Compound & Symmetry & Theory & Result \\
\hline
Li$_3$Mg$_2$IrO$_6$ & C2/m, #12 & r2SCAN & ΔE$_f$ -2.08 eV per atom \\
BaMg9Ga2 & I41/amd & r2SCAN & ε$_2$ at 0.5 eV excluding the intraband (Drude) term 82; ε$_2$ at 0.75 eV excluding the intraband (Drude) term 68; ε$_2$ at 1 eV excluding the intraband (Drude) term 68; ε$_2$ at 1.25 eV excluding the intraband (Drude) term 59; ε$_2$ at 1.5 eV excluding the intraband (Drude) term 46; ε$_2$ at 2 eV excluding the intraband (Drude) term 24 \\
Ca$_3$CeTi$_4$O$_{12}$ & Pm, #6 & r2SCAN+U & DOS(E$_F$) 0.15 per eV per atom \\
La$_3$Cu$_7$Si$_4$ & C2/m, #12 & r2SCAN & free-carrier plasma energy without interband screening 2.68 eV; minimum unscreened plasma energy over polarizations 1.97 eV; lowest plasmon energy 14.37 eV; solar absorptance of an opaque sample 45 %; VLT (10 nm film) 25 %; hyperbolic spectral bandwidth Δ(ħω) 0.00 eV \\
Mn$_4$GeC$_2$As & P-6m2, #187 & r2SCAN & lightness (L*) 77; CIELAB a* 1; b* value 0.00; chroma in the CIE L*a*b* colour space 1 \\
ScZr$_2$Sb$_2$ & P4/mbm, #127 & r2SCAN & product of resistivity and electron mean free path along the least favourable axis 65.6 ×10⁻¹⁶ Ω m² \\
Mg5TeSe4 & P3m1 & HSE06 & theoretical E$_g$ 2.41 eV \\
Sr$_3$Ga$_2$N$_4$ & C2/c, #15 & r2SCAN & V/N 15.7 Å^3/atom \\